Simulation summary

formula, symmetry, functional, unit cell dimension a [Å], c [Å]
Cs2PdSe8, I41/acd, SCAN, 15.136, 13.077